First-principles data

trigonal AuCoCu (P3m1) (at 5 gigapascals) was studied in PBEsol, where its near-Fermi-level density of states (DOS, window half-width ≈ 0.2 eV) equals 0.927 states/eV per atom and its largest local magnetic moment (spin contribution) equals 1.673 Bohr magnetons.
NiCo2S4 (Fd-3m) (+3% uniaxial strain along [001], other dimensions held) was studied in PBE, where its near-Fermi-level density of states (DOS, window half-width ≈ 0.4 eV) equals 0.572 states/eV per atom.